r²SCAN gives Li7Ge2 (Cmmm) an ε″ (interband, 3 eV) of 12 and an ε″ (interband, 5 eV) of 5.8.
r²SCAN predicts that Li2MgTl (Fm-3m) has an ε″ (interband, 0.5 eV) of 25, an ε″ (interband, 0.75 eV) of 13, an ε″ (interband, 1 eV) of 12, an ε″ (interband, 1.25 eV) of 13, an ε″ (interband, 1.5 eV) of 19 and an ε″ (interband, 2 eV) of 29.